Computed values

HISS run on interstitial O near the Si(001)/HfO₂ interface, 0.9 Å into the amorphous HfO2 from interface 2, the lower (001) face of Si against HfO2, bonded to 1 Hf + 1 Si at charge 0, bonded to 1 Hf + 1 Si at charge -2, Fermi level at the VBM of Si, against O2 molecules (remark: one site in one model; the defect moves or rebonds away from this site; not checked against measurements) finished: formation energy (charge 0) = -3.96 eV
r2SCAN run on an extra H atom in amorphous W36Si14N50, in one cell, at the highest saddle of the easiest endless path, with nearby atoms N 1.26, W 1.84, N 2.20 Å away (remark: a learned potential made the glass) finished: imaginary vibrational frequency of H in the fixed host (lowest of three modes) = 1136 cm⁻¹, vibrational frequency of H in the fixed host (middle of three modes) = 903 cm⁻¹, vibrational frequency of H in the fixed host (highest of three modes) = 1750 cm⁻¹